Computed values

- the reaction TiCp2* → Ti(Cp)* + (Cp)* on Si-terminated C54-TiSi2(111): rev-vdW-DF2 (remark: DFT didn't follow the whole path) Ti-C bond length in the transition state (breaking bond) 2.38 angstrom, imaginary frequency of the transition state (magnitude, rigid slab) 34 1/cm, net adsorbate charge at the transition state from Bader analysis 0.42 e, ZPE correction to Ea,fwd -0.05 eV
- reaction Ti(CH3CH(CH2)CH3)(CH3)Cl2* + H* → Ti(CH3)Cl2* + CH3CH(CH3)CH3* on Al-terminated γ-TiAl(110): rev-vdW-DF2 (remark: a much lower path may exist) Ti-C bond length in the transition state (breaking bond) 2.35 angstrom, carbon-hydrogen distance in the activated complex (bond being formed) 1.66 angstrom, imaginary frequency of the transition state (magnitude, rigid slab) 640 1/cm, net adsorbate charge at the transition state from Bader analysis -1.70 e, ZPE correction to Ea,fwd -0.04 eV